{"compound": "gas-phase reaction IrI3 → IrI2 + I", "method": "a collision-limit estimate on CCSD(T)//PBE0-D3(BJ) with Lindemann falloff", "remark": "not checked against measurements; the program warned about an electronic state; a ground state's spin is unsure; spin-orbit coupling is treated only roughly", "common logarithm of an upper bound to k in s⁻¹ at 300 °C, N₂ bath gas at 100 Pa": -2.7}
{"compound": "gas-phase reaction RhF3 → RhF2 + F", "method": "a collision-limit estimate on CCSD(T)//PBE0-D3(BJ) with Lindemann falloff", "remark": "not checked against measurements; the program warned about an electronic state", "common logarithm of an upper bound to k in s⁻¹ at 300 °C, N₂ bath gas at 100 Pa": -9.2}
{"compound": "gas-phase reaction CH3C(CH3)NCHCH2 → CH3C(CH2)NCHCH2 + H", "method": "a collision-limit estimate on r²SCAN-D4//PBE0-D3(BJ) with Lindemann falloff", "remark": "not checked against measurements", "common logarithm of an upper bound to k in s⁻¹ at 300 °C, N₂ bath gas at 100 Pa": -13.8}
{"compound": "gas-phase reaction IrCl3 → IrCl2 + Cl", "method": "a collision-limit estimate on r²SCAN-D4//PBE0-D3(BJ) with Lindemann falloff", "remark": "not checked against measurements; spin-orbit coupling is treated only roughly", "common logarithm of an upper bound to k in s⁻¹ at 300 °C, N₂ bath gas at 100 Pa": -11.1}
{"compound": "gas-phase reaction CH2CCHNH2 → CHCCHNH2 + H", "method": "a collision-limit estimate on CCSD(T)//PBE0-D3(BJ) with Lindemann falloff", "remark": "not checked against measurements", "common logarithm of an upper bound to k in s⁻¹ at 300 °C, N₂ bath gas at 100 Pa": -15.4}
{"compound": "the gas-phase reaction NbCp(CO)4 → NbCp(CO)3 + CO", "method": "a collision-limit estimate on CCSD(T)//PBE0-D3(BJ) with Lindemann falloff", "remark": "not checked against measurements; a ground state's spin is unsure; the products need a change of spin", "common logarithm of an upper bound to k in s⁻¹ at 300 °C, N₂ bath gas at 100 Pa": 2.2}